- AgCd in Pnma: DFT-r2SCAN heat of formation -0.06 eV atom⁻¹; vs lab value: Ag0.5Cd0.5 (alloy, Pm-3m): formation enthalpy = -7.74 kJ/mol, or -0.08022 eV/atom (304 K, liquid tin solution calorimetry)
- SrPd3H2 in R-3m: DFT-r2SCAN electron-phonon resistivity at 300 K 18.2 uOhm cm
- LiPt8Ga16 in Fm-3m: DFT-r2SCAN net magnetization 0.00 μB per atom
- BaAu2H in P-6m2: DFT-r2SCAN phonon-limited resistivity at 300 K along the most conductive direction (r2SCAN) 14.72 uOhm cm, resistivity anisotropy ρ_max/ρ_min (r2SCAN) 7.94, r2SCAN electron-phonon resistivity at 77 K in the Ziman approximation 4.60 uOhm cm, temperature coefficient of resistivity (TCR) due to electron-phonon scattering at 300 K, calculated with r2SCAN 0.36 % per K, Drude momentum relaxation time at T = 300 K calculated with r²SCAN 20.2 fs, r2SCAN plasma frequency 3.42 eV
- Pb3UO6 in Pnma: DFT-r2SCAN electronic part of the relative permittivity (ε_el) 5.58, lowest Γ-point optical vibrational wavenumber 20 cm^-1, frequency of the highest optical mode at the Γ point (LO–TO splitting included) 728 cm^-1, average polar-mode frequency ⟨ω⟩ 64 cm^-1
- Ti2NbSb in Ama2: DFT-r2SCAN net magnetization 0.41 μB per atom
- GdHS2 in P2_1/m: DFT-r2SCAN crystal density 4.68 g/cm3, energy relative to the most stable decomposition products -2 meV/atom, cohesive energy (E_coh) 4.60 eV atom⁻¹
- K3MgGa8 in I-4m2: DFT-PBEsol net magnetization 0.00 μB per atom
- Sb4O5Br2 in P21/c: DFT-HSE06 calculated direct gap E_g^dir 3.65 eV
- Hg2SO4 in C2: r2SCAN+rVV10 heat of formation -1.04 eV atom⁻¹; vs lab value: Hg2SO4 (P2/c): formation enthalpy = -741.99 kJ/mol, or -1.0986 eV/atom (298 K)
- Na3Hg in Fm-3m: r2SCAN, for the best-conducting or the mean polarisation lowest plasmon energy ħω_p (highest-conductivity or averaged polarization) 4.84 eV
- CaAl in Pm-3m: r2SCAN, for the best-conducting or the mean polarisation lowest plasmon energy ħω_p (highest-conductivity or averaged polarization) 11.87 eV
- TlGe2IBr4 in I4/mcm: DFT-HSE06 calculated direct gap E_g^dir 2.27 eV
- RbTl3(TeO3)2 in C2: r2SCAN+rVV10 crystal density 7.10 g/cm3, energy relative to the most stable decomposition products 13 meV/atom, cohesive energy (E_coh) 3.67 eV atom⁻¹
- Cu2FeGaTe4 in I-4: r2SCAN+rVV10 maximum magnetic moment on an individual atom 3.46 μ_B, μ_0M 0.00 T, energy of the lowest non-ferromagnetic order relative to the ferromagnetic state -74 meV per magnetic atom
- KBaAg in Cmcm: DFT-PBE heat of formation -0.17 eV atom⁻¹
- KSbH2 in C2: DD-r2SCANH with spin-orbit coupling difference between the lowest direct and fundamental band gaps (E_dir − E_g) in DD-r2SCANH 0.36 eV
- ordered Na0.5Li0.5S in P6_3/mmc: DFT-r2SCAN crystal density 2.01 g/cm3, energy relative to the most stable decomposition products 44 meV/atom, cohesive energy (E_coh) 3.18 eV atom⁻¹
- V2MoO8 in Cm: DFT-r2SCAN (remark: without LO-TO splitting) top zone-centre optical mode 1008 cm^-1
- HfOF2 in R-3m: DFT-r2SCAN calculated E_gap 3.66 eV
- SnSeS in P-3m1: r2SCAN+rVV10 volume per atom 24.7 Å3/atom
- SbSBr in Pnma: G0W0 with spin-orbit coupling calculated E_gap 2.55 eV; vs lab value: optical gap = 2.22 eV (optical absorption)
- KRh2Ge2 in I4/mmm: DFT-r2SCAN net magnetization 0.00 μB per atom
- TiNiSiH in P-6m2: DFT-PBEsol net magnetization 0.00 μB per atom
- NaSn2As2 in R-3m: r2SCAN+rVV10 smallest eigenvalue of the plasma frequency tensor 1.96 eV, solar absorptivity of a planar surface 59 %, LSPR quality factor −ε′/ε″ (λ = 1550 nm) 0.00, 1550 nm reflectivity 31 %, polarization-dependent reflectance difference (1550 nm) 2 points
- Ra2HgWO6 in Fm-3m: DFT-HSE06 calculated E_gap 3.66 eV
- CsAuF6 in R-3: r2SCAN+rVV10 crystal density 5.49 g/cm3, energy relative to the most stable decomposition products -155 meV/atom, cohesive energy (E_coh) 2.99 eV atom⁻¹
- NaZnSb in P4/nmm: DFT-PBEsol isochoric thermal pressure coefficient γ_V at 300 K calculated with PBEsol 2.49 MPa/K, isentropic temperature-pressure coefficient (PBEsol, 300 K) 13.6 K/GPa
- Ca2MnCdSb2F2 in P-4m2: DFT-r2SCAN splitting between the top two valence bands at the VBM 0.30 eV, minimum interband spacing to the next-higher band over near-edge electron states 0.02 eV, minimum VB1–VB2 splitting over states near the VBM 0.20 eV
- SrMg2Pd in Cmcm: DFT-r2SCAN heat of formation -0.45 eV atom⁻¹
- Li2BiSb in P4/mmm: r2SCAN, from the optical spectrum Drude plasma frequency 8.35 eV
- LiMoO3 in Imm2: DFT-r2SCAN photon-energy span of the optically clear window above the lowest-lying plasmon mode 1.34 eV, bandwidth of hyperbolic dispersion 0.00 eV, lightness L* 45, smallest eigenvalue of the plasma frequency tensor 4.72 eV, solar absorptivity of a planar surface 40 %, LSPR quality factor −ε′/ε″ (λ = 633 nm) 2.18